First-principles data

Task: estimate the DFT-HSE06 result for a zinc substitutional on silicon (site 2 of 3) in La$_2$TiIr$_3$Si$_4$ (#21) (substituted fraction x = 1/12).
Answer: density of states N(E) averaged over approximately E$_F$ ± 0.4 eV 0.517 states/eV per atom

Q: What does DFT-r2SCAN give for a platinum substitutional on silver in Pd$_4$AgZn$_5$ (#123) (substituted fraction x = 1/4)?
A: The density of states N(E) averaged over approximately E$_F$ ± 0.4 eV is 0.248 states/eV per atom.

Q: What does DFT-r2SCAN give for a neutral nitrogen monovacancy in TiNb$_3$CN$_3$ (#221) (calculated in a cell of 32 atoms)?
A: The density of states N(E) averaged over approximately E$_F$ ± 0.4 eV is 0.428 states/eV per atom.

Q: What does DFT (LDA) give for a neutral tellurium-on-tin antisite defect in SnSTe (#109) (calculated in a cell of 24 atoms)?
A: The density of states N(E) averaged over approximately E$_F$ ± 0.4 eV is 0.354 states/eV per atom.

Q: What does DFT-PBEsol give for the neutral copper self-interstitial in Cu$_2$O$_3$ (#65) (calculated in a cell of 30 atoms)?
A: The density of states N(E) averaged over approximately E$_F$ ± 0.4 eV is 0.661 states/eV per atom, the cell spin magnetic moment is 0.000 Bohr magnetons and the maximum local spin moment is 0.000 Bohr magnetons.

Q: What does DFT-r2SCAN give for a sheet of Pd2Te2SeS?
A: The density of states N(E) averaged over approximately E$_F$ ± 0.4 eV is 0.408 states/eV per atom.

Task: estimate the WC result for MnCuGa (#194).
Answer: density of states N(E) averaged over approximately E$_F$ ± 0.4 eV 0.576 states/eV per atom, electron spin polarization in an energy window around E$_F$ -32.35 % and maximum local spin moment 2.818 Bohr magnetons

Task: estimate the DFT-r2SCAN result for neutral hydrogen at an interstitial site in Ca$_2$Ni$_4$AlSi$_3$ (#115) (calculated in a cell of 30 atoms).
Answer: density of states N(E) averaged over approximately E$_F$ ± 0.4 eV 0.556 states/eV per atom